Computed values

(cyclopentadienyl)tris(dimethylamido)hafnium adsorbed on a full inhibitor layer of 1,2,4-triazole (bound by triazole + OH* → C2H2N3* + H2O; 3.4 per nm²), less one molecule per cell, on a-SiO2 (4.1 OH/nm²) (1.45 nm² cell) was studied in transition-state theory on optB88-vdW//r2SCAN+rVV10 (remark: not checked against measurements; one patch of a glass that a learned potential made; the slab has a lower form; with estimated vibrations), where its Ea(molecular desorption, 250 °C) in the Arrhenius rate law equals 1.07 eV, its decadic logarithm of the molecular desorption rate constant in s⁻¹ at 150 °C equals 6.3, its decadic logarithm of the molecular desorption rate constant in s⁻¹ at 250 °C equals 8.8 and its decadic logarithm of the molecular desorption rate constant in s⁻¹ at 350 °C equals 10.4.